With r²SCAN+rVV10, we obtain for the PtP2(100) [Pa-3]/LaYO3(100) [Pnma] interface a work of separation of 1.50 J/m², a shortest distance across of 1.63 Å and an interface dipole of 2.10 eV.
Calculations on Fm-3m Al(111) on I-42d AgGaTe2(101) with r²SCAN+rVV10 with HSE06 band edges (remark: this method failed a lab check: a barrier's change between two metals on one substrate) yield an electron barrier of 0.452 eV and a hole barrier of 0.607 eV.
Calculations on AlGaN2(010) [Pmc21] [wurtzite (10-10)]/KCl(100) [Fm-3m] with r²SCAN+rVV10 with HSE06 band edges yield a valence offset (film less substrate) of 1.94 eV and a conduction offset (film less substrate) of -0.270 eV.
Calculations on the WN(0001) [P-6m2]/TiS3(001) [P21/m] interface with r²SCAN+rVV10 (remark: this method failed a lab check: work of separation) yield a work of separation of 3.24 J/m².